When HfAg5 (No. 123) (under biaxial strain of +1% in the (001) plane) is calculated with HSE06 hybrid DFT, the frequency of the lowest Γ-point optical mode (negative values denote imaginary frequencies) is 51.40 cm^-1.

We ran GGA-PBEsol on GeSi3C6 (No. 8) and found that its frequency of the lowest Γ-point optical mode (negative values denote imaginary frequencies) is 145.6 cm^-1.

We ran rVV10 on CuAlCOCl4 (No. 2) and found that its frequency of the lowest Γ-point optical mode (negative values denote imaginary frequencies) is 31.54 cm^-1.

We ran HSE06 hybrid DFT on V8SiGe3 (P422) and found that its frequency of the lowest Γ-point optical mode (negative values denote imaginary frequencies) is 89.58 cm^-1.

We ran GGA-PBEsol on Ag2CuIn (Pmmm) and found that its frequency of the lowest Γ-point optical mode (negative values denote imaginary frequencies) is 82.87 cm^-1, its electron-phonon mass enhancement parameter λ is 0.366 and its electron mean free path (EMFP) at room temperature is 14.62 nm.

We ran Stillinger-Weber (force field) on Cd3HgS2Te2 (No. 156) (uniaxial strain ∥ [0001]: +2%, transverse dimensions constant) and found that its frequency of the lowest Γ-point optical mode (negative values denote imaginary frequencies) is 36.15 cm^-1.

We ran r2SCAN meta-GGA on Al4P2AsSb (No. 160) and found that its frequency of the lowest Γ-point optical mode (negative values denote imaginary frequencies) is 54.48 cm^-1, its isotropic average of the lattice thermal conductivity tensor at room temperature is 35.96 W m-1 K-1, its in-plane (⊥ c) lattice thermal conductivity at room temperature is 44.48 W m-1 K-1 and its average lattice thermal conductivity of the isotopically pure crystal at room temperature is 36.47 W m-1 K-1.

We ran GGA-PBEsol on γ-Sr2GeSe4 and found that its frequency of the lowest Γ-point optical mode (negative values denote imaginary frequencies) is 34.67 cm^-1, its mean electronic dielectric constant ε_∞ is 6.492 and its n_∞ (orientational average) is 2.548.

We ran GGA-PBEsol on Al2S2Te (No. 109) and found that its frequency of the lowest Γ-point optical mode (negative values denote imaginary frequencies) is 54.06 cm^-1, its mean electronic dielectric constant ε_∞ is 5.954, its isotropic average of the lattice thermal conductivity tensor at room temperature is 3.736 W m-1 K-1, its in-plane (⊥ c) lattice thermal conductivity at room temperature is 3.645 W m-1 K-1, its phonon thermal conductivity along the c-axis at room temperature is 3.918 W m-1 K-1 and its average lattice thermal conductivity of the isotopically pure crystal at room temperature is 3.780 W m-1 K-1.

When Hf2NiGa (No. 123) is calculated with MACE-MPA-0 (machine-learned potential), the frequency of the lowest Γ-point optical mode (negative values denote imaginary frequencies) is 71.63 cm^-1.

When ZnCd4S2Se3 (No. 160) (biaxially strained by +2% in the (0001) plane, cell otherwise fixed) is calculated with Stillinger-Weber (force field), the frequency of the lowest Γ-point optical mode (negative values denote imaginary frequencies) is 43.27 cm^-1.

We ran GFN1-xTB (tight binding) on In2Ga3As4Sb (R3m) and found that its frequency of the lowest Γ-point optical mode (negative values denote imaginary frequencies) is -25.89 cm^-1.